Calculated properties

the reaction HCl* → Cl* + H* on Si-terminated NbSi2(10-12) precovered with 13.7 F per nm², 1.53 nm² cell; optB88-vdW//rev-vdW-DF2 (remark: not checked against measurements; the surface itself rearranges; may include a further rebuilding of the surface); reaction energy relative to isolated adsorbed species, without coadsorbate interactions: -0.98 eV
surface reaction CH3OH* → CH2OH* + H* on the (0001) face of ruthenium at an initial methylcyclopentadienyl (MeCp) coverage of 1.9 nm⁻², 1.59 nm² cell; optB88-vdW//rev-vdW-DF2 (remark: not checked against measurements); reaction energy relative to isolated adsorbed species, without coadsorbate interactions: -0.25 eV
the reaction ZrCl4* + AlH2* → AlH2Cl* + ZrCl3* on Al-terminated D023-ZrAl3(110); optB88-vdW//rev-vdW-DF2 (remark: this method puts whole depositions too far uphill); reaction energy relative to isolated adsorbed species, without coadsorbate interactions: 0.32 eV
amorphous Si4O5N2, reaction Si-O + HCl → Si-Cl + H-O of one molecule with one Si-O bond, at one 1.64 Å bond picked for a low transition state and for a low product, with the attacked Si bonded to 3 O and 1 N, and the leaving O to 2 Si at an angle of 94° to the bond; rev-vdW-DF2 on r2SCAN+rVV10 geometries (remark: the same calculation in r2SCAN+rVV10 missed its lab check on reaction energies; a learned potential made the glass); ΔE_rxn (vs. free molecule + empty glass, negative = favourable): -0.48 eV
Mo(NH3)(PF3)3* → Mo(PF3)3* + NH3* on the Mo/N-terminated β-Mo2N(001) surface; optB88-vdW//rev-vdW-DF2 (remark: this method puts whole depositions too far uphill; the program warned about an electronic state); reaction energy relative to isolated adsorbed species, without coadsorbate interactions: -0.40 eV
surface-fluorinated wurtzite ZnO(10-10), θ(F) = 11.9 nm⁻², ligand transfer F* + B(NMe2)3 → NMe2* + BF(NMe2)2, which hands NMe2 to a top Zn atom (originally bonded to 4 F and 1 O), 1.34 nm² cell; rev-vdW-DF2//r2SCAN+rVV10 (remark: not checked against measurements; other bonds change too; the product has a lower form; the surface is metastable, as it has a lower form); energy of reaction between the separated reactants and the separated products: 0.13 eV; reaction energy of the product desorption step: 0.99 eV
amorphous SiO2 with one OH group to six Si (modelled as Si36O75H6), reaction Si-O + CH3OH → Si-OCH3 + H-O of one molecule with one Si-O bond, at one 1.61 Å bond picked as typical, with the attacked Si bonded to 4 O, and the leaving O to 2 Si at an angle of 156° to the bond; rev-vdW-DF2 on r2SCAN+rVV10 geometries (remark: the same calculation in r2SCAN+rVV10 missed its lab check on reaction energies; the glass is a bond-switching model); ΔE_rxn (vs. free molecule + empty glass, negative = favourable): 0.63 eV
H2O* → OH* + H* on Mo(321) already carrying 1.2 × 10¹⁴ C6H6/cm², 1.67 nm² cell; optB88-vdW//rev-vdW-DF2 (remark: not checked against measurements); reaction energy relative to isolated adsorbed species, without coadsorbate interactions: -1.66 eV
GeSe glass, reaction Ge-Se + NH3 → Ge-NH2 + H-Se of one molecule with one Ge-Se bond, at one 2.51 Å bond picked for a low product, with the attacked Ge bonded to 3 Se, and the leaving Se to 2 Ge at an angle of 101° to the bond; r2SCAN+rVV10 (remark: this method missed its lab check on reaction energies; a learned potential made the glass; other bonds change too; the attacked bond doesn't fully break); ΔE_rxn (vs. free molecule + empty glass, negative = favourable): 0.61 eV
the reaction CH2CHCCH* → CH2CHCC* + H* on Si/Ti-terminated Ti5Si3(0001); r2SCAN+rVV10//rev-vdW-DF2 (remark: not checked against measurements; run without spin, with rev-vdW-DF2's change with spin added; the program warned about an electronic state); reaction energy relative to isolated adsorbed species, without coadsorbate interactions: -0.48 eV
fluorinated (0001)-oriented alpha-phase Al2O3, fluorine areal density 15.3×10¹⁴ cm⁻², ligand transfer F* + Al(CH3)3 → CH3* + AlF(CH3)2, which hands CH3 to a top Al atom (originally bonded to 3 O and 3 F; already with 1 CH3 in place of as many F), 1.37 nm² cell; ωB97M-V//r2SCAN+rVV10 (remark: not checked against measurements; a surface atom is also pulled from its site; other bonds change too); E(adsorbed products) − E(separated reactants): 0.24 eV
H-transfer step from adsorbed CH3CHCH to the Ir(100) surface, CH3CHCH* → CH2CHCH* + H*; optB88-vdW//rev-vdW-DF2 (remark: not checked against measurements); reaction energy relative to isolated adsorbed species, without coadsorbate interactions: -0.55 eV
Ge(100)-(2×1), with one H on each dimer atom, etch step (*Ge)2(*GeH)Ge(OH) + H2O(g) + NH3(g) → (*Ge)2Ge(OH)2 + *GeH2 + NH3(g) (H2O breaking the Ge-Ge dimer bond, with NH3 as the proton's relay), 1.28 nm² cell; RPBE//r2SCAN+rVV10 (remark: not checked against measurements; other bonds change too); net energy change from isolated reactants to isolated products: 0.33 eV; final-state energy relative to the separated reactants (products still adsorbed): 0.13 eV; energy required to desorb the volatile reaction product: 0.20 eV
Si0.5Ge0.5(100)-(2×1), with one H on each dimer atom, etch step F2(g) → 2 F (together on the site's own Si), with the surface's Ge-Si and Si-H parted, and Ge-H formed (the first reaction of F2 near the Si-Ge dimer bond of (*Ge)2(*GeH)SiH), near the site: one Ge atom starts bonded to H at 1.54, Si at 2.40, Si at 2.41, Si at 2.44 Å, 1.22 nm² cell; rev-vdW-DF2//r2SCAN+rVV10 (remark: not checked against measurements; one random arrangement of the alloy; other bonds change too); reaction energy from the separated reactants to the product: -6.97 eV
amorphous Si3N4 with 4.3 F and 4.3 NH per nm², etch step (*N)3SiF + H(g) → (*N)2SiHF + *N• (H• breaking the Si-N back bond, from the Si side), at a site with one Si that starts bonded to F at 1.58, N at 1.73, N at 1.77 and N at 1.80 Å, whose 1.80 Å bond breaks, 1.16 nm² cell; rev-vdW-DF2//r2SCAN+rVV10 (remark: not checked against measurements; its edge-sharing tetrahedra may be unusually reactive; one patch of a glass that a learned potential made; one site of one small amorphous model; the surface is metastable, as it has a lower form); reaction energy from separated reactants to product: -0.67 eV
LaAlO3 glass, reaction La-O + H2 → La-H + H-O of one molecule with one La-O bond, at one 2.68 Å bond picked as typical, with the attacked La bonded to 6 O, and the leaving O to 1 Al and 3 La at angles of 92°, 100° and 141° to the bond; r2SCAN+rVV10 (remark: this method missed its lab check on reaction energies; a learned potential made the glass; other bonds change too; the search is unsure in glasses with a metal; the attacked bond doesn't fully break); ΔE_rxn (vs. free molecule + empty glass, negative = favourable): 1.40 eV